DFT results

We ran r2SCAN on Zr2FeIr3 [R-3m, rhombohedral] and found that its logarithmic volume derivative of the magnetic moment is 0.87 and its bulk modulus −V(∂P/∂V) is 228 GPa.

When Cs3Y3HfS8 [R-3m, rhombohedral] is calculated with r2SCAN+rVV10, the ΔE_hull is 5 meV/atom, the E_coh is 5.23 eV atom⁻¹, the crystallographic density D_x is 4.14 g cm⁻³ and the formation energy per atom including spin-orbit coupling is -2.116 eV atom⁻¹.

We ran r2SCAN on ScCo6As4 [P-6m2, hexagonal] and found that its volume per atom is 13 Å³/atom.

We ran r2SCAN on Ir3InGa2 [P4/mmm, tetragonal] and found that its optical absorption per unit volume of a small spherical particle in water between 400 and 700 nm is 16 μm²/μm³ and its optical absorption per unit volume of a small spherical particle in water between 700 and 1350 nm is 7.7 μm²/μm³.

We ran HSE06 on CaLaMgNbO6 [Cm, monoclinic] and found that its theoretical band gap E_g is 5.2 eV.

When Rb4Sb2S5 [Cm] is calculated with r2SCAN+rVV10, the effective mass of holes at 5° to the a-axis is 0.99 m_0, the hole effective mass along the b axis is 2.1 m_0 and the hole effective mass at 5° from the c* axis is 3.8 m_0.

When YCo3O6 [C2/m, monoclinic] is calculated with r2SCAN+U, the B_0 is 170 GPa.

When Fr2SeO3 [P-3m1, trigonal] is calculated with r2SCAN+rVV10 shifted to the HSE06 gap, the ordinary index n_o at 589 nm (E ⊥ c) is 1.79 and the refractive index n in the crystallographic c direction at λ = 589 nm is 1.72.

We ran r2SCAN+rVV10 on YGaSe2 [R-3m, rhombohedral] and found that its hole effective mass m_h* in the (001) plane is 0.25 m_0 and its c-axis hole effective mass is 0.17 m_0.

We ran r2SCAN on the Mössbauer signal from 99Ru nuclei in Zr4Ru7Ge6 [Im-3m, cubic] and found that its average isomer shift relative to Ru metal is -0.29 mm/s.

When Am2MoN4 [Fddd] is calculated with r2SCAN, the μ_0M is 1.30 T and the P(E_F) is 100 %.

When La2Mg4PdPt [Amm2, orthorhombic] is calculated with r2SCAN, the density of states at the Fermi energy is 0.52 per eV per atom.

We ran HSE06 on Cd5(BO3)3Cl [Cm, monoclinic] and found that its theoretical band gap E_g is 3.5 eV.

When Sr3PdZn [P2_1/m, monoclinic] is calculated with r2SCAN, the ρλ product along the least favorable axis is 27.4 ×10⁻¹⁶ Ω m².

We ran r2SCAN on Sr2Au6Sn [Fm-3m, cubic] and found that its shear elastic modulus is 11.7 GPa, its Young's modulus is 33.4 GPa, its lateral contraction ratio ν is 0.42, its crystallographic density D_x is 11.4 g cm⁻³, its bulk modulus −V(∂P/∂V) is 73.2 GPa and its elastic anisotropy (universal index) is 2.3.

When Ti3Te2 [I4/mmm, tetragonal] is calculated with r2SCAN+rVV10, the shear elastic modulus is 33.3 GPa, the Young's modulus is 81.6 GPa, the lateral contraction ratio ν is 0.23, the crystallographic density D_x is 6.01 g cm⁻³, the bulk modulus −V(∂P/∂V) is 40.6 GPa and the elastic anisotropy (universal index) is 2.9.